DFT results

When In$_6$NiRh$_5$ (P2/m, #10) is calculated with r2SCAN, the ε$_2$^inter(0.5 eV) is 42, the ε$_2$^inter(0.75 eV) is 20, the ε$_2$^inter(1 eV) is 17, the ε$_2$^inter(1.25 eV) is 15, the ε$_2$^inter(1.5 eV) is 14 and the ε$_2$^inter(2 eV) is 14.